Simulation summary

MoO2I2/H2 thermal ALD process for Mo on Mo(110), doses: 10 Pa for 2 s then 100 Pa for 10 s, with 5 s purges by a mean-field microkinetic model on RPBE//rev-vdW-DF2 (worse than guessing on published processes) (remark: this model missed its lab check; saturation is unsure, as dense layers rebuild the surface; no growth of Mo; that may be false, as this functional puts deposition too far uphill) -> net Mo loading per cycle at T = 100 °C 0.00 atoms/nm², net Mo loading per cycle at T = 200 °C 0.00 atoms/nm², net Mo loading per cycle at T = 300 °C 0.00 atoms/nm², net Mo loading per cycle at T = 400 °C 0.00 atoms/nm²
thermal ALD of Mo3Si on Si-terminated Mo3Si(110) using MoCl5, Si2Cl6 and H2 in sequence, doses: 10 Pa for 2 s then 100 Pa for 10 s then 100 Pa for 10 s, with 5 s purges by a mean-field microkinetic model on rev-vdW-DF2 (worse than guessing on published processes) (remark: this model missed its lab check; some by-products' volatility is assumed; no growth of Mo3Si; that may be false, as this functional puts deposition too far uphill; the amount may depend on the film's assumed reach) -> net Mo loading per cycle at T = 200 °C 0.00 atoms/nm², net Si loading per cycle at T = 200 °C 0.00 atoms/nm², net Mo loading per cycle at T = 300 °C -0.037 atoms/nm², net Si loading per cycle at T = 300 °C -0.012 atoms/nm²
three-pulse thermal ALD process for MoSi2 with MoO2Cl2 first, Si2Cl6 second and H2 third on Si-terminated tetragonal MoSi2(112), doses: 10 Pa for 2 s then 100 Pa for 10 s then 100 Pa for 10 s, with 5 s purges by a mean-field microkinetic model on optB88-vdW//rev-vdW-DF2 (worse than guessing on published processes) (remark: this model missed its lab check; some by-products' volatility is assumed; saturation is unsure, as dense layers rebuild the surface; etching, with solid SiO2 favoured; that may be false, as this functional puts deposition too far uphill; etching may be this functional's error) -> net Mo loading per cycle at T = 400 °C -0.57 atoms/nm², net Si loading per cycle at T = 400 °C -1.1 atoms/nm²